Computed values

compound	space group	system	theory	remark	result
polar orthorhombic (Pca21) HfO2 with Sc on 6.25% of the cation sites and compensating vacancies on 1.56% of the O sites	-	(111) film at -1% biaxial strain, one quasi-random Hf30Sc2O63 cell, uniform polarization reversal with the polar and spacer layers swapping roles	r2SCAN+rVV10	-	volume per cation site (at the transition state) 32.82 Å³; theoretical band gap (at the transition state) 4.5 eV
ZnInGaO₄	R3m	germanium replacing zinc (Ge_Zn), ordered model, q = +2	HSE06 (partly with r2SCAN force constants) + T-matrix	not checked against measurements; the defect's scattering is probably a little low; a charged defect's resonance can depend on the cell's size; the real, disordered material conducts heat much less well	lowest resonant phonon-scattering frequency (sharp or broad, from the scattering phase shifts) 4.1 THz
a-HfO₂/a-SiO₂ between TiN(001) electrodes with 1.7 extra O atoms per nm²	-	Si atom (bonded to 3 O at 1.64 to 1.65 Å and 1 N at 1.67 Å; bonded to the added N; 3.6 Å into the amorphous SiO2 from the electrode's outer plane) at N on O's site (2.1 Å into the amorphous SiO2 from the electrode's outer plane) in a stack	LAK ΔSCF on r2SCAN geometries	atoms' shifts narrowly missed their lab check; one small model of the interface; the stack has a lower, rebuilt form; the oxide's binding energies are probably too high	core-level Si 2p binding energy (from the Fermi level, calibrated to one measured line) 102.18 eV
bare TiN(100) surface	-	ordered monolayer of the sulfonic acid C18H38O3S (R-SO3H → RSO3* + ½ H2, R = octadecyl)	BEEF-vdW on rev-vdW-DF2 geometries	not checked against measurements; a small difference, which magnifies errors	reaction energy per added molecule (on going from 3.20 to 3.74 per nm², negative if favourable) -0.2 eV; reaction energy per added molecule (on going from 3.74 to 4.48 per nm², negative if favourable) -5.2 eV
RhH(PF₃)₃ + CH₄ → RhH₂(CH₃)(PF₃)₃ (gas phase, oxidative addition)	-	-	ωB97X-D3(BJ)	-	C-H distance (broken bond, in the product) 2.53 Å; C-H Mayer bond order (broken bond, in the product) 0.04; Rh-C distance (new bond in the product) 2.15 Å; Rh-C Mayer bond order (new bond in the product) 0.87; Rh-H distance (new bond in the product) 1.58 Å; Rh-H Mayer bond order (new bond in the product) 0.84
Cl on an Al site at the Al-terminated θ-CuAl₂(001)/N-terminated WC-type TaN(0001) coincidence interface	-	one impurity atom per 1.08 nm², near-coincidence match of 3:15 surface cells, in-plane rotation 15°, misfit accommodated by straining TaN 0.1% and -3.7%	r²SCAN	not checked against measurements; an idealized interface, with no sites tried inside the TaN; may depend strongly on the coverage; the solute relaxes over 1 Å off that site	segregation energy from a substitutional site in bulk CuAl2 (negative if bound) (most stable site) -1.57 eV
SiF₃(SiH₃) + S(O)₂(OH)(OOH) reaction yielding SiF₃(OSiH₃) + H₂SO₄ in water	-	pure water as a continuum only, non-dissociated solutes at 1 mol/L	LC-ωPBE-D3(BJ)/SMD//B3LYP-D4	checked against only a few measurements	Gibbs energy of reaction at 25 °C -548.9 kJ/mol
aqueous oxalic acid attack on the Zn-O bond joining Zn(OH)(H₂O)₂ and OZn(OH)(H₂O)₂ in a cluster model of an In/Ga/Zn/Sn oxide like IGZO or ITO	-	3 additional explicit waters, etchant concentration 1 mol/L, via initial coordination of the entering group to the metal	ωB97M-V/C-PCM//B3LYP-D4	this method missed its lab check; the change with temperature is unreliable; the metal has fewer neighbors than in many solids, so may react far more easily than its film; the metal may hold too few waters; ωB97M-V's barriers on metals are below measured ones; forms with a further bridge, which can be much lower, were left out	log10 of the Eyring rate per bond in s⁻¹ (80 °C, 1 mol/L of etchant) 6.5